First-principles data

Task: estimate the PBEsol on HSE06 geometries result for Cl on O's site next to a vacancy of O in monoclinic ZrO2 (space group P21/c) (charge +2, spin 1/2, on the O site with 3 Zr at a mean 2.09 Å and the O site with 3 Zr at a mean 2.09 Å, about C1 symmetry).
Answer: sum of Cl atomic spin populations 0.07 electrons, sum of O atomic spin populations 0.28 electrons and sum of Zr atomic spin populations 0.65 electrons